DFT results

1. V6CoSe2 (P-62m): AM05 energy of formation -0.26 eV/atom
2. Rh₂AuGe (P4/mmm): PET-OMat-S (machine-learned potential) volume 15.3 Å³/atom
3. zinc dioxide (Pa-3), -0.5% (110) biaxial strain: GGA-PBEsol lowest optical phonon at the zone centre (negative if imaginary) 126.4 cm⁻¹, mean electronic relative permittivity 4.236, long-wavelength refractive index (mean over directions) 2.058
4. NbCo (P2/m): GGA-PBEsol volume 13.6 Å³/atom
5. Y₃NiAl₅ (P-62m): GGA-PBEsol bulk modulus 87 GPa
6. SrCo₂Al₉ (P6/mmm): r2SCAN+rVV10 density of states within about 0.4 eV of the Fermi level 0.165 states/eV per atom
7. MnFe₂ZnN (P4/mmm), +2% biaxial strain in (110), no Poisson relaxation: r²SCAN mean distance to the nearest neighbour 2.085 Å
8. stishovite (silicon dioxide) (P4₂/mnm), [100] axis strained uniaxially by -1%: SCAN energy relative to the unstrained cell 0.923 meV/atom, uniaxial stress, positive in tension -3.545 GPa